Simulation summary

## monoclinic ZrO2 (space group P21/c), interstitial Zr, charge -1, spin 1/2, about C1 symmetry, nucleus: Zr with 7 O at 2.04 to 2.29 Å, 3.37 Å from the atom with the most spin
r²SCAN on HSE06 geometries results
remark: not checked against measurements
quadrupole coupling eQVzz/h of ⁹¹Zr: -27.9 MHz

## HfZrO4 (space group Pc), La on Hf's site, polar orthorhombic phase, Hf and Zr in alternate (001) planes, charge +2, spin 3/2, about C1 symmetry, nucleus: Zr with 7 O at 2.03 to 2.28 Å, 7.65 Å from the atom with the most spin
HSE06 results
remark: a lower, rearranged state exists; the defect's images may have set the spin's place
quadrupole coupling eQVzz/h of ⁹¹Zr: 23.4 MHz
field-gradient asymmetry η: 0.63
net spin on the atom (in its Voronoi cell): 0.008 electrons
net s spin on the atom (in its PAW sphere): 0.002 electrons
net p spin on the atom (in its PAW sphere): 0.003 electrons
net d spin on the atom (in its PAW sphere): 0.002 electrons